DFT results

[r²SCAN] wurtzite MgTe (P63mc): largest squared coupling factor of the longitudinal thickness mode = 1.3 %, largest d33 over all crystal orientations = 6.3 pC/N, maximum longitudinal piezoelectric stress coefficient = 0.23 C/m2, largest thin-film transverse piezoelectric coefficient e31,f = 0.21 C/m2, piezoelectric voltage coefficient g33 along the direction of its maximum = 91.3 mV m/N, highest thin-film figure of merit for energy harvesting (e31,f²/ε) = 0.6 GPa